DFT results

WSeTe, two-dimensional (2D) nanosheet by HSE06@PBE => ionization energy 4.9 eV
PtSSe, two-dimensional (2D) nanosheet by PBEsol (remark: doubtful) => ionization energy 5.6 eV
In6TeSSe4, two-dimensional (2D) nanosheet, uniaxial strain εyy = +3.2%, y in-plane and ⊥ shortest lattice vector by r2SCAN (remark: doubtful) => ionization energy 6.0 eV
PtTiSe4, two-dimensional (2D) nanosheet, cell parameters taken from SnPtSe4 by HSE03 => ionization energy 6.1 eV
MoWS4, two-dimensional (2D) nanosheet by TPSS => ionization energy 5.9 eV
Bi2MnS4, two-dimensional (2D) nanosheet by revTPSS => ionization energy 5.6 eV
GaTlSSe, two-dimensional (2D) nanosheet by LDA (remark: doubtful) => ionization energy 5.2 eV
molybdenum diselenide (MoSe2), two-dimensional (2D) nanosheet by PBEsol => ionization energy 5.4 eV
boron nitride (BN), two-dimensional (2D) nanosheet, biaxially strained in plane by +0.75% by HSE06 => ionization energy 6.7 eV
germanium monosulfide (GeS), two-dimensional (2D) nanosheet by HSE06@PBE => ionization energy 5.5 eV
copper(I) bromide (CuBr), two-dimensional (2D) nanosheet, cell parameters taken from CuI by PBE => ionization energy 5.2 eV
Sb4SSe5, two-dimensional (2D) nanosheet by PBEsol => ionization energy 5.3 eV
molybdenum disulfide (MoS2), two-dimensional (2D) nanosheet by PBEsol => ionization energy 6.0 eV
Sn3Se4S2, two-dimensional (2D) nanosheet, uniaxial strain εyy = +2%, y in-plane and ⊥ shortest lattice vector by PBE => ionization energy 6.3 eV
BiSb5Te9, two-dimensional (2D) nanosheet, uniaxial strain εyy = +2%, y in-plane and ⊥ shortest lattice vector by LAK => ionization energy 5.2 eV
hafnium disulfide (HfS2), two-dimensional (2D) nanosheet by HSE06 => ionization energy 6.8 eV
HfSeTe, two-dimensional (2D) nanosheet, biaxially strained in plane by +3% by PBE => ionization energy 5.0 eV
BiSbIBr5, two-dimensional (2D) nanosheet, biaxially strained in plane by +1.5% by LDA (remark: doubtful) => ionization energy 7.1 eV
SnSSe, sheet by r2SCAN (remark: doubtful) => ionization energy 6.2 eV
magnesium oxide (MgO), two-dimensional (2D) nanosheet by PBEsol => ionization energy 5.3 eV
BiSbSeTe2, two-dimensional (2D) nanosheet, uniaxial strain εyy = +3.2%, y in-plane and ⊥ shortest lattice vector by PBEsol => ionization energy 5.3 eV
PtHfSSe3, two-dimensional (2D) nanosheet by HSE06@PBE (remark: doubtful) => ionization energy 5.9 eV
SnBi2Te4, sheet by LDA => ionization energy 5.4 eV
Ga4N3Cl3, two-dimensional (2D) nanosheet by PBE (remark: doubtful) => ionization energy 6.5 eV